Calculated properties

Within RPBE//rev-vdW-DF2, the surface reaction MoCl₄(a) → MoCl₃(a) + Cl(a) on the Si termination of Mo₃Si(110) in the presence of 8.9 preadsorbed Si atoms per nm² (slab area 1.35 × 10⁻¹⁴ cm² per cell) (remark: no saddle was found on the path) is found to have an energy of the proposed path's top above the adsorbed reactant of 0.02 eV, an energy of the proposed path's top relative to the gas-phase reactant of -0.50 eV and an energy of the proposed path's top less that on the clean surface, both relative to the gas of 0.75 eV.